Calculated properties

S at the Σ3 (111)[1-10] symmetric tilt grain boundary in fcc Rh, substituting for Rh 1.8 Å from the boundary plane, one solute atom per 0.75 nm²; DFT-r2SCAN (remark: this method missed its lab check); segregation energy from a substitutional site in bulk Rh (negative if bound) -0.04 eV